* Hf2S4Se2Sn in P3m1, neutral missing S atom (v_S) (site 3 of 4), 36-atom cell: DSH+SOC calculated largest energy gap near the Fermi level 1.218 eV, calculated gap between the highest occupied and lowest unoccupied levels 1.218 eV
* M-type gadolinium orthotantalate, S replacing O (S_O) (4-fold site), 1 in 16: HISS calculated largest energy gap near the Fermi level 5.462 eV, calculated gap between the highest occupied and lowest unoccupied levels 5.462 eV, total spin moment ms of the cell 28 μ_B, largest atomic spin magnetic moment 6.940 μ_B
* I2La2Pb in R-3m, neutral missing La atom (v_La), 35-atom cell: DSH (remark: doubtful) calculated largest energy gap near the Fermi level 0.272 eV, calculated gap between the highest occupied and lowest unoccupied levels 0.272 eV
* CrS3Sc in R-3, Lu replacing Sc (Lu_Sc), 1 in 6: DFT-LDA calculated largest energy gap near the Fermi level 0.494 eV, calculated gap between the highest occupied and lowest unoccupied levels 0.494 eV
* Sr2RuFeO6 in C2/m: M08-SO calculated largest energy gap near the Fermi level 5.023 eV, calculated gap between the highest occupied and lowest unoccupied levels 5.023 eV, largest atomic spin magnetic moment 4.339 μ_B
* AgF4Rh in P21/c: r²SCAN calculated largest energy gap near the Fermi level 0.838 eV, calculated gap between the highest occupied and lowest unoccupied levels 0.838 eV
* CdP2Rb4 in R-3m, Ba replacing Rb (Ba_Rb) (9-fold site), 1 in 16: HLE17 calculated largest energy gap near the Fermi level 1.174 eV, calculated gap between the highest occupied and lowest unoccupied levels 0.000 eV
* Mo2NbReTe8 in Pmm2, Bi replacing Te (Bi_Te) (site 4 of 4), 1 in 32: optB88-vdW calculated largest energy gap near the Fermi level 0.311 eV, calculated gap between the highest occupied and lowest unoccupied levels 0.000 eV
* ZnGaAsS in R3m, In substituting for Ga, 1 in 13: HSE calculated largest energy gap near the Fermi level 1.835 eV, calculated gap between the highest occupied and lowest unoccupied levels 1.835 eV
* Hg3S8Zn5 in Pm, neutral antisite Hg on the Zn sublattice (Hg_Zn) (site 2 of 5), 32-atom cell: HSE calculated largest energy gap near the Fermi level 1.753 eV, calculated gap between the highest occupied and lowest unoccupied levels 1.753 eV
* Cd3Se4Te4Zn5 in R3m: HSE calculated largest energy gap near the Fermi level 0.929 eV, calculated gap between the highest occupied and lowest unoccupied levels 0.929 eV
* Cs2O13V5 in I4mm: GGA-PBEsol (remark: doubtful: the moment doesn't fit the electron count, so bands are partly filled on this k-mesh) calculated largest energy gap near the Fermi level 1.985 eV, calculated gap between the highest occupied and lowest unoccupied levels 0.000 eV
* AlGa2In4P7 in R3m, neutral antisite Al on the Ga sublattice (Al_Ga) (site 1 of 2), 42-atom cell: r²SCAN+D3(BJ)-ATM calculated largest energy gap near the Fermi level 1.278 eV, calculated gap between the highest occupied and lowest unoccupied levels 1.278 eV
* Ge6SSe3Te2 in P1, As substituting for Te (site 2 of 2), 1 in 8: HSE (remark: doubtful: the cell isn't fully relaxed) calculated largest energy gap near the Fermi level 0.533 eV, calculated gap between the highest occupied and lowest unoccupied levels 0.000 eV
* AlAs4Ga2In in Amm2: HISS calculated largest energy gap near the Fermi level 1.564 eV, calculated gap between the highest occupied and lowest unoccupied levels 1.564 eV
* RuCd2C6N6 in P-31m, Hg substituting for Cd, 1 in 6: HSE calculated largest energy gap near the Fermi level 3.478 eV, calculated gap between the highest occupied and lowest unoccupied levels 3.478 eV